Computed values

RbKCl2F12 (R-3), +2% biaxial strain in the (11-20) plane by HSE -> theoretical smallest direct gap 4.659 eV
ScPt3Ge (P4mm, No. 99) by HISS -> volume 17.9 Å³/atom